Simulation summary

Crystal & Symmetry & Method & Remark & net magnetization [μ_B/atom] \\
\hline
trigonal FeMg$_{2}$H$_{6}$ & P-3m1, No. 164 & r2SCAN & - & 0.00 \\
tetragonal EuLi$_{2}$Te$_{2}$ & I4/mmm, No. 139 & PBE & - & 1.40 \\
orthorhombic Pb$_{3}$Ga$_{3}$Yb$_{2}$ & Pmmm, No. 47 & r2SCAN & - & 0.00 \\
rhombohedral MnSiO$_{3}$ & R-3, No. 148 & r2SCAN+U & - & 0.00 \\
triclinic PbP$_{2}$O$_{6}$ & P-1, No. 2 & r2SCAN+rVV10 & - & 0.00 \\
BiHgF5 & P3m1 & HSE06 & - & 0.00 \\
orthorhombic Al$_{4}$GaZnFe$_{2}$ & Pnnm, No. 58 & r2SCAN & the magnetic order is undecided & 0.00 \\
LuRuCdH6 & F-43m & PBEsol & - & 0.00 \\
EuNbO2N & P4/mmm & r2SCAN & - & 0.00 \\
orthorhombic ScLiGe$_{2}$O$_{6}$ & Pmn2$_{1}$, No. 31 & r2SCAN & - & 0.00 \\
monoclinic MnNi$_{2}$LiO$_{4}$ & P2/c, No. 13 & r2SCAN+U & - & 0.00 \\
hexagonal ZnBe$_{2}$K$_{3}$As$_{3}$ & P-62m, No. 189 & r2SCAN+rVV10 & - & 0.00 \\
Cs3Mn2Fe4As6 & Fmmm & r2SCAN & - & 0.00 \\
rhombohedral Hg$_{3}$B$_{2}$O$_{6}$ & R-3c, No. 167 & PBE0 & - & 0.00 \\
hexagonal WU$_{2}$C$_{3}$ & P6$_{3}$/mmc, No. 194 & r2SCAN & the magnetic order is undecided & 0.00 \\
monoclinic TaInO$_{4}$ & - & r2SCAN+U & - & 0.00 \\
UVO5 & P2221 & r2SCAN+rVV10 & - & 0.00 \\
hexagonal AuRbTe & P6$_{3}$/mmc, No. 194 & r2SCAN+rVV10 & - & 0.00 \\
rhombohedral MnRbH$_{3}$ & R-3m, No. 166 & r2SCAN+rVV10 & - & 0.00 \\
monoclinic SrSbAs & P2$_{1}$/m, No. 11 & r2SCAN+rVV10 & - & 0.00 \\
monoclinic ZrTbF$_{7}$ & P2$_{1}$/m, No. 11 & PBE & 4f moments left out & 0.00 \\
tetragonal V$_{2}$Na$_{2}$As$_{2}$O & I4/mmm, No. 139 & r2SCAN & - & 0.00 \\
hexagonal ReWC & P6$_{3}$/mmc, No. 194 & r2SCAN & - & 0.00 \\
orthorhombic PbCo$_{2}$Y & Pmma, No. 51 & r2SCAN & - & 0.00 \\
orthorhombic ZnTi$_{2}$B$_{2}$ & Pmmm, No. 47 & r2SCAN & - & 0.00 \\
tetragonal ZrCdCu$_{2}$Te$_{4}$ & P-42m, No. 111 & HSEsol & - & 0.00 \\
tetragonal EuSO$_{4}$ & I4$_{1}$/amd, No. 141 & r2SCAN & - & 1.17 \\
tetragonal Pt$_{2}$CoFe & P4/mmm, No. 123 & r2SCAN+rVV10 & - & 1.49 \\
cubic ordered CsSn$_{0.5}$Ge$_{0.5}$I$_{3}$ & Fm-3m, No. 225 & r2SCAN+rVV10 & - & 0.00 \\
trigonal Bi$_{2}$Mn$_{5}$Se$_{2}$ & P-3m1, No. 164 & r2SCAN+rVV10 & the magnetic order is undecided & 0.00 \\
tetragonal Ra$_{2}$SbBr & I4$_{1}$/amd, No. 141 & HSEsol & - & 0.00 \\
tetragonal K$_{6}$Po$_{2}$Te & I4/mmm, No. 139 & r2SCAN+rVV10 & - & 0.00 \\